Simulation summary

Calculations on an O atom (bonded to 3 In and 1 Zn; 3.21 Å from the defect) at interstitial H (charge +1; as a hydroxyl; nearest metals In at 2.6 Å, In at 2.7 Å, In at 2.8 Å, Ga at 2.8 Å and Zn at 2.9 Å) in amorphous InGaZnO<sub>4</sub> cooled from the melt at 270 K/ps with r2SCAN (remark: not checked against measurements; a learned potential made the glass; includes a lasting rearrangement of the glass; without the cell's charged background, about 0.2 eV higher per unit of positive charge; with the core hole its sign may differ) yield an initial-state O 1s binding-energy shift (relative to its element's mean in the defect-free film) of 0.04 eV and an initial-state O 1s binding-energy shift (relative to the same atom without the defect) of 0.14 eV.